Ag4BiP10 (R3m); r2SCAN; bare Drude plasma energy: 2.14 eV; lowest bare plasma energy over all polarisations: 1.48 eV; lowest plasmon energy: 16.90 eV; interband absorption edge: 0.40 eV; solar absorptance α_s (opaque): 64 %; visible light transmittance of a 10 nm film: 41 %
Sn2Y6ON (Fm-3m); r2SCAN; elastic shear modulus: 48.8 GPa; E-modulus: 125 GPa; Poisson's ratio: 0.28; mass per unit volume: 6.11 g/cm^3; K: 92.5 GPa; A_U: 0.00
MgZn2Al (P4/mmm); r2SCAN; ΔH_f: -0.01 eV/atom
Pd4CaSr2Sb3 (P-4m2); r2SCAN; B_0: 72 GPa
MgLaCsBr6 (P-31c); r2SCAN+rVV10; absolute value of eQV_zz/h at the lanthanum nucleus: 15.9 MHz; highest-frequency La NQR line: 3.40 MHz; EFG V_zz (Mg): -0.182 ×10²¹ V/m²; quadrupole asymmetry parameter for magnesium: 0.00; absolute value of eQV_zz/h at the magnesium nucleus: 0.876 MHz; highest-frequency Mg NQR line: 0.263 MHz
CuCo3Sc4 (P4/mmm); r2SCAN; magnetization M: 0.16 μ_B/atom
Ru2ZrP2 (I4/mmm); r2SCAN; average atomic basin volume of zirconium from Bader analysis: 13.8 Å3; average atomic basin volume of ruthenium from Bader analysis: 15.4 Å3; average atomic basin volume of phosphorus from Bader analysis: 14.2 Å3
CrCuBaSe3 (Cmcm); r2SCAN; Cu magnetic moment: -0.03 μB; Cr magnetic moment: 3.11 μB